1. TlLa$_{5}$Te$_{4}$ (space group I4/m): r²SCAN+rVV10 interband contribution to ε$_{2}$ at 0.5 eV 24, interband contribution to ε$_{2}$ at 0.75 eV 15, interband contribution to ε$_{2}$ at 1 eV 17, interband contribution to ε$_{2}$ at 1.25 eV 13, interband contribution to ε$_{2}$ at 1.5 eV 11, interband contribution to ε$_{2}$ at 2 eV 7.9
2. SrLa$_{2}$Au (space group P4mm): DFT-r2SCAN d$_{NN}$(La–Au) 3.17 Å, d$_{NN}$(Sr–Au) 3.38 Å, d$_{NN}$(La–La) 3.74 Å
3. NdAuPb (space group P6$_{3}$/mmc): DFT-r2SCAN resistivity × MFP, worst axis 56.6 ×10⁻¹⁶ Ω m²
4. C2H9AgN2O2 (space group P2_1/c, monoclinic): r²SCAN+SOC bandgap (r2SCAN, SOC included) 3.43 eV
5. ordered In$_{0.75}$Ga$_{0.25}$N (space group Cm): DFT-r2SCAN electron density-of-states effective mass 0.054 m0, effective DOS N$_{c}$ (T = 300 K) 3.2e+17 per cm³, gap to the next-higher conduction band 2.94 eV, hole mass 1.1 m0, hole DOS effective mass 1.4 m0, effective density of states in the valence band at 300 K 4e+19 per cm³
6. In$_{2}$Hf$_{3}$S$_{6}$ (space group C2/m): DFT-r2SCAN theoretical band gap in the presence of spin-orbit coupling 0.00 eV
7. Y4SiSbTe2 (space group P2/m): r²SCAN+rVV10 average volume per atom 28.3 Å³/atom
8. ZrAgAuZn (space group F-43m): DFT-r2SCAN number of electrons in occupied 4d states per Zr atom 3.6, centroid of the occupied Zr 4d PDOS (E$_{F}$ = 0) -2.14 eV, number of electrons in occupied 4d states per Ag atom 9.8, centroid of the occupied Ag 4d PDOS (E$_{F}$ = 0) -4.83 eV, number of electrons in occupied 5d states per Au atom 9.6, centroid of the occupied Au 5d PDOS (E$_{F}$ = 0) -5.05 eV